amorphous Si3N4 with 4.3 NH2 and 4.3 NH per nm², surface N atom (bonded to H and Si, and to Hf of the adsorbate; 0.7 Å below the adsorbate-free surface's top heavy atom) beside reacted HfI4 (split into HfI3 (on N) and I (on Si)), coverage 0.86 per nm² by r2SCAN ΔSCF on r2SCAN+rVV10 geometries (remark: its lab check passed, but had no case like this; one small patch, and a learned potential made the glass; the surface is metastable, as it has a lower form; other products may be lower) => core-level N 1s binding energy (from the vacuum level of the adsorbate-free surface, calibrated to one measured line) 400.51 eV, core-level N 1s binding-energy shift (relative to the substrate's own line) -0.51 eV, initial-state part of the N 1s shift (relative to the substrate's own line) -0.26 eV, final-state (screening) part of the N 1s shift (relative to the substrate's own line) -0.25 eV
bare TiN(100), surface N atom (bonded to 5 Ti, and to Ru of the adsorbate; 0.1 Å below the adsorbate-free surface's top heavy atom) beside the adsorbed product of the step RuO4 → RuO3* + O*, coverage 0.86 per nm² by PBEsol ΔSCF on r2SCAN+rVV10 geometries (remark: its lab check passed, but had no case like this; may be in another magnetic state; the product may have lower forms) => core-level N 1s binding energy (from the Fermi level, calibrated to one measured line) 397.42 eV, core-level N 1s binding-energy shift (relative to the substrate's own line) -0.02 eV
InGaZnO₄ (amorphous, bare surface), N atom (in C8H24N4Ta; bonded to 2 C and Ta, and to Ga of the surface) of the adsorbed product of the step Ta(NMe2)5 → Ta(NMe2)4* + NMe2*, coverage 0.86 per nm² by PBEsol ΔSCF on r2SCAN+rVV10 geometries (remark: its lab check passed, but had no case like this; one small patch, and a learned potential made the glass; the product may have lower forms) => core-level N 1s binding energy (from the vacuum level of the adsorbate-free surface, calibrated to one measured line) 404.39 eV
bare C54-TiSi2(001), N atom (bonded to 3 Si) of intact adsorbed trisilylamine, coverage 0.64 per nm² by RPBE ΔSCF on r2SCAN+rVV10 geometries (remark: its lab check passed, but had no case like this; the thin slab distorts; the surface is metastable, as it has a lower form; at best metastable, as a reacted form is lower; a bond of the surface opens) => core-level N 1s binding energy (from the Fermi level, calibrated to one measured line) 397.90 eV
SiO₂ (amorphous, 4.1 surface OH per nm²), N atom (in C7H11HfN; bonded to 2 C and Hf; accepting an H bond from O) of the adsorbed product of the step O-H* + O-Hf(C5H5)(NMe2)2* → (O)2Hf(C5H5)(NMe2)* + HNMe2 (earlier: HfCp(NMe2)3 binds at O-H and loses NMe2 as HNMe2), coverage 0.69 per nm² by PBEsol ΔSCF on r2SCAN+rVV10 geometries (remark: its lab check passed, but had no case like this; one small patch, and a learned potential made the glass; the surface is metastable, as it has a lower form; the product may have lower forms) => core-level N 1s binding energy (from the vacuum level of the adsorbate-free surface, calibrated to one measured line) 404.04 eV
Mo(110) with half a monolayer of O adsorbed at three-fold hollows in a (2×1) pattern, N atom (in C6H18HfN3; bonded to 2 C and Hf, and to Mo of the surface) of reacted Hf(NMe2)4 (split into C6H18HfN3 (on Mo and O) and C2H6N (on Mo)), coverage 0.89 per nm² by r2SCAN ΔSCF on r2SCAN+rVV10 geometries (remark: its lab check passed, but had no case like this; other products may be lower) => core-level N 1s binding energy (from the Fermi level, calibrated to one measured line) 398.22 eV
H_fcc/Ru(0001) at θ_H = 1, N atom (in C8H25MoN4; bonded to 2 C and Mo; N-C 1.45 Å, N-Mo 2.02 Å) of reacted Mo(NMe2)4 (turned into C8H25MoN4 (with H from the slab, on Ru)), coverage 0.99 per nm² by PBEsol ΔSCF on r2SCAN+rVV10 geometries (remark: its lab check passed, but had no case like this; other products may be lower) => core-level N 1s binding energy (from the Fermi level, calibrated to one measured line) 397.81 eV
gaseous diethylamine (HNEt2), N atom (bonded to H and 2 C), isolated molecule by PBEsol ΔSCF on r2SCAN+rVV10 geometries => core-level N 1s binding energy (from the vacuum level, calibrated to one measured line) 404.54 eV, core-level N 1s binding-energy shift (relative to N bonded to 3 H in gaseous NH3) -0.98 eV
bare Si(100) in the p(2×2) buckled-dimer reconstruction, N atom (in C2H6N; bonded to 2 C, and to Si of the surface) of the adsorbed product of the step HfCp(NMe2)3 → Hf(C5H5)(NMe2)2* + NMe2*, coverage 0.85 per nm² by PBEsol ΔSCF on r2SCAN+rVV10 geometries (remark: its lab check passed, but had no case like this; the product may have lower forms) => core-level N 1s binding energy (from the vacuum level of the adsorbate-free surface, calibrated to one measured line) 403.22 eV
(3NH₂ + NH₃)/AlN(0001) with one adsorbate on each top-layer Al by PBEsol ΔSCF on r2SCAN+rVV10 geometries (remark: its lab check passed, but had no case like this; the slab has an unscreened polarization field) => core-level N 1s binding energy (interior line, about 6 Å deep, from the vacuum level, calibrated to one measured line) 400.84 eV
monoclinic HfO2(010) between TiN(001) electrodes, added N atom (bonded to 4 Hf at 2.09 to 2.33 Å; 4.3 Å into the monoclinic HfO2(010) from the electrode's outer plane) at N on O's site (4.3 Å into the monoclinic HfO2(010) from the electrode's outer plane) in a stack by r2SCAN ΔSCF (remark: atoms' shifts narrowly missed their lab check; one small model of the interface; the stack has a lower, rebuilt form; includes a wider rearrangement of the stack) => core-level N 1s binding energy (from the Fermi level, calibrated to one measured line) 396.63 eV, core-level N 1s binding-energy shift (relative to the mean line inside the electrode without the defect) -0.41 eV
surface-hydroxylated m-HfO₂(1̄11) (2.3 OH_t and 2.3 OH_br per nm²), N atom (bonded to 2 H and C, and to Hf of the surface) of intact adsorbed (3-aminopropyl)triethoxysilane, coverage 0.76 per nm² by HSE06 ΔSCF on r2SCAN+rVV10 geometries (remark: its lab check passed, but had no case like this; partly dissociated, with a bond stretched by over 18%; a bond of the surface opens) => core-level N 1s binding energy (from the vacuum level of the adsorbate-free surface, calibrated to one measured line) 405.03 eV